Computed values

A neutral Nb vacancy in a sheet of NbSn2S6 (36-atom cell) was studied in PBEsol, where its work function equals 6.40 eV.

Within r²SCAN+D3(BJ), a Ti$_{5}$In(010) slab (Amm2) (7.3 Å film) is found to have a work function of 3.34 eV.

a RhAuIn$_{4}$(101) slab (P4/mmm) (14.8 Å film) was studied in HSEsol, where its work function equals 4.15 eV.

Within r2SCAN, a LiRuO$_{3}$(11$\bar{2}$0) slab (R3c) (10.0 Å film) is found to have a work function of 5.84 eV.

a RuPdAs(110) slab (F$\bar{4}$3m) (8.1 Å film) was studied in PBEsol, where its work function equals 4.72 eV.

Within SCAN, the (100) surface of NbAs2 (C2/m) (4.1 Å film) is found to have a work function of 5.10 eV.

a ScZr$_{8}$(10$\bar{1}$0) slab (P6/mmm) (14.9 Å film) was studied in r²SCAN+SOC, where its work function equals 4.20 eV.

a Sc$_{2}$Zr$_{2}$N$_{3}$(001) slab (C2/m) (5.4 Å film) was studied in HSE06, where its work function equals 3.37 eV.

The (001) surface of Ti3Ta2C4 (C2/m) (19.6 Å film) was studied in HSE06, where its work function equals 3.78 eV.

A two-dimensional structure of NbAsSe$_{5}$ (P2$_{1}$/m) (2 layers) was studied in rev-vdW-DF2, where its work function equals 4.89 eV.

a Cr$_{3}$Mn$_{4}$(001) slab (I4/mmm) (9.7 Å film) was studied in r²SCAN+rVV10, where its work function equals 4.27 eV.

Within PBEsol, an Y$_{2}$Sb(100) slab (P4/nmm) (8.8 Å film) is found to have a work function of 3.30 eV.

Within PBEsol, a La$_{4}$PdZn(101) slab (P4/mcc) (9.3 Å film) is found to have a work function of 2.91 eV.

a TiTa$_{2}$Nb$_{2}$(110) slab (C2/m) (4.3 Å film) was studied in r²SCAN+SOC, where its work function equals 4.08 eV.

Within HISS, a La$_{4}$RhIn(001) slab (C2/c) (11.2 Å film) is found to have a work function of 2.72 eV.

a TaAs$_{2}$(010) slab (C2/m) (6.7 Å film) was studied in HSE06 (remark: doubtful), where its work function equals 4.79 eV.